bare Cu(111) surface, surface Cu atom (bonded to H and 9 Cu; level with the adsorbate-free surface's top heavy atom; one of 3 alike) beside reacted HI (split into I (on Cu) and H (on Cu)), coverage 1.14 per nm²
functional: r²SCAN on r²SCAN+rVV10 geometries
remark: other products may be lower
ground-state q_Bader(Cu): 0.07 e
Bader atomic charge q(Cu) in the core-hole final state, hole charge counted: 0.56 e
range of initial-state Cu 2p3/2 core-level shifts among like atoms (max − min): 0.06 eV

Cu_i in amorphous ZrO₂, charge +2, mean over cells
functional: r²SCAN
remark: a learned potential made the glass
Bader charge of Cu at the start of migration: 1.16 e
M_tot (initial state of migration): 1 μ_B
minimum Cu–neighbour separation at the beginning of the migration path: 1.93 Å
elastic strain energy of the glass network at the start of migration: 2.28 eV

ordinary-density a-SiO₂ from a bond-switching model, with one extra Cu atom, charge 0, mean over cells
functional: r²SCAN
remark: the glass is a bond-switching model
Bader charge of Cu at the transition state of migration: 0.19 e
total spin moment at the transition state (TS) of the hop: 1 μ_B
distance from Cu to its nearest atom at the transition state of migration: 2.27 Å
network deformation energy of the glass in the activated state of the diffusion hop: 0.37 eV

Cu_i in amorphous GeS₂, charge +1, mean over cells' lowest sites
functional: r²SCAN
remark: a learned potential made the glass; the guest binds to a flaw of the glass in some cells
QTAIM charge of Cu: 0.55 e
net magnetic moment (spin): 0 μ_B

cubic gallium monoarsenide (F4̄3m), Cu in an interstitial site at the coherent twin boundary with (111) twin plane, a rotation twin, charge +1
functional: r²SCAN (VASP)
Bader charge on Cu at the most stable fault site: 0.2 e
distance from Cu to its nearest As neighbour at the most energetically favourable site in the fault: 2.407 Å
Bader charge of Cu far from the fault: 0.3 e
shortest nearest-neighbour distance d(Cu–As) at a site remote from the fault: 2.489 Å

Cu_i in amorphous Hf₂Si₂O₅N₂, charge +1, mean over cells' lowest sites
functional: r²SCAN
remark: a learned potential made the glass
QTAIM charge of Cu: 0.60 e
net magnetic moment (spin): 0 μ_B

cubic cobalt disilicide (Fm3̄m), vacancy-mediated Cu diffusion, on Si's site, paired with a vacancy of Si
functional: r²SCAN
remark: a structure wasn't relaxed in its final electronic state
copper Bader net charge in the minimum-energy state: 0.08 e
magnetic moment of Cu in the lowest-energy state: 0.0 μ_B
ground-state relaxation volume: -4.1 Å³
shortest Cu-Co distance in the lowest-energy state: 2.33 Å
shortest Cu-Si distance in the lowest-energy state: 2.57 Å

Ru (Fm-3m), Cu on Ru's site at the coherent twin boundary on (111)
functional: r²SCAN
Bader charge of Cu at the site nearest the fault plane: 0.07 e
nearest-neighbour distance of Cu at the site closest to the fault plane: 2.665 Å
Bader charge of Cu far from the fault: 0.06 e
nearest-neighbor distance of Cu far from the fault: 2.697 Å
V_rel (far from the fault): -1.1 Å³